Simulation summary

## surface-hydroxylated m-HfO₂(-111) (2.3 OH_t and 2.3 OH_br per nm²), C atom (bonded to 3 H and N) of intact adsorbed HNEtMe, coverage 0.76 × 10¹⁴ cm⁻²
HSE06 ΔSCF on r2SCAN+rVV10 geometries results
remark: its lab check passed, but had no case like this
C 1s core ionization energy (relative to the vacuum level of the surface with no adsorbate, calibrated using one experimental peak): 290.61 eV

## HCOOH* dissociation into HCO* and OH* on O-precovered Mo(110) (6.2 O/nm²), surface cell area 1.12 nm²
r2SCAN+rVV10//rev-vdW-DF2 results
remark: the same calculation in rev-vdW-DF2 missed its lab check on clean surfaces' barriers; the layer rearranges into a higher form than its reference, and a lower one may exist
activation barrier relative to the adsorbed reactant: 0.37 eV
reverse activation barrier from the separately adsorbed products: 1.85 eV
difference in gas-referenced transition-state energy between the covered and clean surfaces (covered − clean): 0.49 eV